Calculated properties

orthorhombic ordered W0.5Mo0.5GeSi (space group Amm2, #38); GGA-PBEsol; electrical resistivity at 300 K 18 μΩ-cm